Calculated properties

According to RPBE on rescaled rev-vdW-DF2 geometries, Mg in place of one Mo atom 2.3 Å below the stepped Mo(321) surface (remark: the same calculation in rev-vdW-DF2 missed its lab check on pure metals) has a ΔE_sub (Mg from Mg(s), Mo to Mo(s)) of 0.90 eV and a segregation energy E_seg with respect to the same type of site at a depth of 4.0 Å (negative if this site is favoured) of 0.10 eV.

According to RPBE on rescaled rev-vdW-DF2 geometries, S_Si in NiSi(111) (Ni/Si-terminated, site depth 4.9 Å) (axes b < a < c) (remark: the same calculation in rev-vdW-DF2 missed its lab check on pure metals) has an E_sub (S from H₂S(g) − H₂(g), Si to Si(s)) of 1.43 eV.

According to RPBE on rescaled rev-vdW-DF2 geometries, Mo-doped Cu(100) (one substitutional dopant, site 3.6 Å below the surface) (remark: the same calculation in rev-vdW-DF2 missed its lab check on pure metals) has a ΔE_sub (Mo from Mo(s), Cu to Cu(s)) of 1.79 eV and a segregation energy E_seg with respect to the same type of site at a depth of 5.4 Å (negative if this site is favoured) of 0.10 eV.

At the BEEF-vdW on rescaled rev-vdW-DF2 geometries level, a single Br-for-Ti substitution 4.2 Å under the Al-terminated (110) face of γ-phase TiAl (indices of the four-atom cell) (remark: the same calculation in rev-vdW-DF2 missed its lab check on pure metals) shows an E_f(Br_Ti) vs. HBr(g) − 0.5 H₂(g) and solid Ti of 2.68 eV.

According to rev-vdW-DF2, boron incorporated substitutionally at one site in the highest atomic plane of the stepped ruthenium (101̄5) surface (remark: this method missed its lab check on pure metals) has a substitution energy of B for Ru (B referenced to gas-phase BH₃ minus 3/2 H₂, Ru to solid Ru) of -1.31 eV and a segregation energy E_seg with respect to the same type of site at a depth of 3.9 Å (negative if this site is favoured) of -2.20 eV.

According to rev-vdW-DF2, Hf-doped Al(111) (one substitutional dopant, site 4.7 Å below the surface) (remark: this method missed its lab check on pure metals) has a ΔE_sub (Hf from Hf(s), Al to Al(s)) of -1.14 eV.

According to rev-vdW-DF2, As substituting for one Si atom in the outermost atomic layer of Si-terminated IrSi(011) (axes b < a < c) (remark: this method missed its lab check on pure metals) has a substitution energy of As for Si (As referenced to gas-phase AsH₃ minus 3/2 H₂, Si to solid Si) of -0.79 eV.

According to rev-vdW-DF2, substitutional As at the Mo site 1.7 Å below the Si-terminated (101̄1) surface of hexagonal MoSi₂ (As relaxes off the site) (remark: this method missed its lab check on pure metals; metastable, as the impurity lies lower away from the site) has a substitution energy of As for Mo (As referenced to gas-phase AsH₃ minus 3/2 H₂, Mo to solid Mo) of 0.94 eV and a segregation energy E_seg with respect to the same type of site at a depth of 4.6 Å (negative if this site is favoured) of -2.89 eV.

According to RPBE on rescaled rev-vdW-DF2 geometries, Si in place of one Ti atom 5.1 Å below the Si/Ti-terminated Ti5Si3(0001) surface (Si relaxes off the site) (remark: the same calculation in rev-vdW-DF2 missed its lab check on pure metals) has a ΔE_sub (Si from Si(s), Ti to Ti(s)) of 2.27 eV.

According to rev-vdW-DF2, Mg_Al in NiAl(110) (top surface layer, Al/Ni-terminated) (remark: this method missed its lab check on pure metals) has a ΔE_sub (Mg from Mg(s), Al to Al(s)) of 0.34 eV and a segregation energy E_seg with respect to the same type of site at a depth of 4.2 Å (negative if this site is favoured) of -0.52 eV.

At the rev-vdW-DF2 level, a single P-for-Si substitution 2.8 Å deep in the Si/Ti-terminated C54-TiSi₂(131) slab (axes a < b < c) (remark: this method missed its lab check on pure metals) shows a substitution energy of P for Si (P referenced to gas-phase PH₃ minus 3/2 H₂, Si to solid Si) of -0.78 eV and a segregation energy E_seg with respect to the same type of site at a depth of 4.6 Å (negative if this site is favoured) of 0.00 eV.

According to rev-vdW-DF2, a substitutional tin impurity on a host site 2.2 Å below the stepped (211) face of rhodium (remark: this method missed its lab check on pure metals) has an E_f(Sn_Rh) with μ_Sn from solid α-Sn and μ_Rh from solid Rh of -0.75 eV and a segregation energy E_seg with respect to the same type of site at a depth of 4.5 Å (negative if this site is favoured) of -0.39 eV.

According to r2SCAN+rVV10 on rescaled rev-vdW-DF2 geometries, Ga-doped Ir(111) (one substitutional dopant, site 4.4 Å below the surface) (remark: the same calculation in rev-vdW-DF2 missed its lab check on pure metals) has a substitution energy of Ga for Ir (Ga referenced to gas-phase GaH₃ minus 3/2 H₂, Ir to solid Ir) of -1.84 eV.

According to r2SCAN+rVV10 on rescaled rev-vdW-DF2 geometries, substitutional B on one Al site 5.8 Å below the Al-terminated RuAl(100) surface (remark: the same calculation in rev-vdW-DF2 missed its lab check on pure metals) has a substitution energy of B for Al (B referenced to gas-phase BH₃ minus 3/2 H₂, Al to solid Al) of 1.27 eV.

At the r2SCAN+rVV10 on rescaled rev-vdW-DF2 geometries level, substitutional Ga on one Si site 3.0 Å below the Si-terminated NiSi₂(111) surface (remark: the same calculation in rev-vdW-DF2 missed its lab check on pure metals) shows a substitution energy of Ga for Si (Ga referenced to gas-phase GaH₃ minus 3/2 H₂, Si to solid Si) of -1.85 eV and a segregation energy E_seg with respect to the same type of site at a depth of 4.6 Å (negative if this site is favoured) of 0.01 eV.

According to BEEF-vdW on rescaled rev-vdW-DF2 geometries, substitutional F at the Ti site 1.3 Å below the Al-terminated Al₃Ti(110) surface (F relaxes off the site) (remark: the same calculation in rev-vdW-DF2 missed its lab check on pure metals; metastable, as the impurity lies lower away from the site) has an E_f(F_Ti) vs. HF(g) − 0.5 H₂(g) and solid Ti of 1.02 eV and a segregation energy E_seg with respect to the same type of site at a depth of 4.0 Å (negative if this site is favoured) of -0.79 eV.